Computed values

Crystal & Symmetry & Functional & Remark & Energy relative to the composition-weighted average of Y2O2Te and Y2O2Se in their I4/mmm forms [meV atom⁻¹] \\
\hline
orthorhombic O4SeTeY4 & Cmmm, no. 65 & LAK & doubtful: it includes the strain energy of another functional's geometry & 6.594 \\